Calculated properties

Formula	Symmetry	System	Method	Result
Hf10VSnSb4	C2	bismuth at the antimony position, substituted fraction x = 1/8	HSE06 hybrid DFT	density of states within about 0.4 eV of the Fermi level 0.580 states/eV per atom
Sr2Pt3AgSn4	P-4m2	-	r2SCAN meta-GGA	density of states within about 0.4 eV of the Fermi level 0.422 states/eV per atom
Ru6Pt	C2/m	-	HSEsol	density of states within about 0.4 eV of the Fermi level 0.788 states/eV per atom
UOSe	P4/nmm	neutral interstitial lithium, supercell of 24 atoms	DFT (PBEsol)	density of states within about 0.4 eV of the Fermi level 1.664 states/eV per atom; spin polarisation near the Fermi level 93.43 %; net spin moment of the cell 16.88 μB; largest spin moment on one atom 1.709 μB
Ti2AlC	R-3m	neutral carbon monovacancy, supercell of 28 atoms	HSE06 hybrid DFT	density of states within about 0.4 eV of the Fermi level 0.378 states/eV per atom
Hf3Zr2TiAg6	Cmm2	-	HSE06 hybrid DFT	density of states within about 0.4 eV of the Fermi level 0.437 states/eV per atom; energy of mixing from HfZrAg2 and HfTiAg2 in the P4mm structure 7.535 meV/atom
Pt3Se4	I41/amd	copper at the platinum position (6-fold site), substituted fraction x = 1/12	DFT (PBEsol)	density of states within about 0.4 eV of the Fermi level 0.410 states/eV per atom
BaNiSnGe2	I4mm	platinum at the nickel position, substituted fraction x = 1/5	r2SCAN meta-GGA	density of states within about 0.4 eV of the Fermi level 0.375 states/eV per atom
Sr2Mg4Sn3Bi	P-4m2	neutral antisite magnesium on the tin sublattice (5-fold site), supercell of 30 atoms	DFT (PBEsol)	density of states within about 0.4 eV of the Fermi level 0.294 states/eV per atom
V6FeIr	Pm-3	neutral antisite iron on the vanadium sublattice, supercell of 32 atoms	DFT (PBEsol)	density of states within about 0.4 eV of the Fermi level 0.867 states/eV per atom; spin polarisation near the Fermi level 1.17 %; net spin moment of the cell 1.099 μB; largest spin moment on one atom 1.039 μB
HfZrN	P3m1	carbon at the nitrogen position, substituted fraction x = 1/9	r2SCAN meta-GGA	density of states within about 0.4 eV of the Fermi level 0.677 states/eV per atom
AlB2-type TaB2	P6/mmm	-	rMS-RPBEl	density of states within about 0.4 eV of the Fermi level 0.308 states/eV per atom